First-principles data

compound, space group, method, remark, result, expt.
Pd6PtAg, Fm-3m, r²SCAN, "metallic, and in good metals electrons carry most of the heat", electronic thermal conductivity by Wiedemann Franz at 300 K 65 W/(m K); bulk over shear modulus 3.12; longitudinal sound speed 4.48 km/s; transverse sound speed 2.12 km/s; mean sound speed 2.39 km/s; Debye temperature 287 K; minimum lattice thermal conductivity 0.79 W/(m K), -
orthorhombic BaCdO₂, #62, r²SCAN, -, electron density of states mass 0.33 m_e; effective density of conduction states at 300 K 4.8e+18 per cm³; distance to the next conduction band 1.35 eV; hole mass 1.7 m_e; hole density of states mass 3.9 m_e; effective density of valence states at 300 K 2e+20 per cm³, -
hexagonal ThAu₂, #191, r²SCAN, -, width of hyperbolic range 0.00 eV; mean interband ε2 from 800 to 2500 nm 38, -
hexagonal La₂NiPtP₂, #187, r²SCAN, -, nearest neighbours (Ni–P) 2.38 Å; nearest neighbours (Pt–P) 2.38 Å; nearest neighbours (La–Ni) 3.11 Å, -
orthorhombic Np₃PN₆, #36, r²SCAN, -, mean electron mass 2.30 m_e, -
triclinic C₁₁H₁₄N₄O₇, #2, r2SCAN+rVV10 shifted to the HSE06 gap, -, onset of direct absorption at 1 per μm 2.89 eV; calculated onset above band gap 0.09 eV; onset of direct absorption at 10 per μm 3.00 eV; direct absorption at 589 nm 0.00 per μm; efficiency of an ideal solar cell 0.5 μm thick by direct absorption 5.7 %, -
monoclinic Zr₃NiSi₃, #12, r²SCAN, -, states at the Fermi level 0.44 per eV per atom, -
tetragonal NaBiWMoO₈, #82, r²SCAN, -, "electrons per atom (filled shells, Mo 4d) 3.4; band centre from the valence band top (filled shells, Mo 4d) -4.28 eV; electrons per atom (filled shells, O 2p) 4.8; band centre from the valence band top (filled shells, O 2p) -2.61 eV", -
Cu3NiCr8S16, R3m, r²SCAN, -, net moment 0.7 μB/atom, -
orthorhombic La₈InAl₂, #71, r²SCAN, -, resistivity times mean free path along worst axis 26.0 ×10⁻¹⁶ Ω m², -
monoclinic Ag₃OsBr₆Cl₂, #12, HSE, -, calculated least direct gap 0.36 eV, -
K2MnIn2O6, C2/m, r2SCAN+U, -, energy above hull 25 meV/atom; density 4.76 g/cm³, -
Bi4GeS7, Cm, r2SCAN with spin–orbit coupling, -, valence spin splitting 40 meV; conduction spin splitting 130 meV; conduction spin splitting coefficient α 0.84 eV Å, -
Ti6NiZn5, Immm, r²SCAN, -, nearest neighbours (Ti–Ni) 2.60 Å; nearest neighbours (Ti–Zn) 2.66 Å, -
tetragonal ScNi₅Al₂, #139, r²SCAN, -, nearest neighbours (Ni–Al) 2.43 Å; nearest neighbours (Ni–Ni) 2.63 Å; nearest neighbours (Sc–Ni) 2.63 Å, -
SrZnAs2, I4/mmm, r²SCAN, -, mean Bader charge (Sr) 1.42 e; mean Bader charge (Zn) 0.50 e; mean Bader charge (As) -0.96 e, -
orthorhombic VRu₂Ir, #44, r²SCAN, -, "sizes of spin moments (with spin-orbit coupling, V) 0.26 μB; net spin moment (with spin-orbit coupling) 0.22 μB per formula unit", -
monoclinic C₁₀H₁₀Cl₄MnN₂, #15, r2SCAN+rVV10, -, "electrons per atom (filled shells, C 2p) 2.5; band centre from the valence band top (filled shells, C 2p) -6.36 eV; electrons per atom (filled shells, Cl 3p) 5.7; band centre from the valence band top (filled shells, Cl 3p) -2.41 eV", -
monoclinic KLiTiTe₃, #11, r2SCAN+rVV10, -, electron density of states mass 1.7 m_e; effective density of conduction states at 300 K 5.6e+19 per cm³; distance to the next conduction band 0.09 eV; hole mass 0.26 m_e; hole density of states mass 1.2 m_e; effective density of valence states at 300 K 3.4e+19 per cm³, -
monoclinic Cs₂CeHo₂Se₆, #12, r2SCAN+rVV10, -, volume 34 Å³/atom, -
trigonal AcAlV₂O₈, #164, r2SCAN shifted to the HSE06 gap, -, refractive index at long wavelengths 1.95; electronic permittivity 3.81; refractive index at 589 nm 2.00; birefringence at long wavelengths 0.007; birefringence at 589 nm 0.002; Abbe number 29, -
V2O3F, Amm2, r2SCAN+U, -, energy above hull 5 meV/atom; density 4.47 g/cm³, "V2O3F (rutile, P42/mnm): density = 4.57 g/cm³ (X-ray density, X-ray cell)"
monoclinic Rb₃Ce₂PaTe₆, #12, r2SCAN+rVV10, -, nearest neighbours (Pa–Te) 3.16 Å; nearest neighbours (Ce–Te) 3.23 Å; nearest neighbours (Rb–Te) 3.62 Å, -
tetragonal LaMgCu₂Zn, #119, r²SCAN, -, mean Bader basin volume (La) 23.1 Å³; mean Bader basin volume (Mg) 7.0 Å³; mean Bader basin volume (Cu) 22.4 Å³; mean Bader basin volume (Zn) 21.8 Å³, -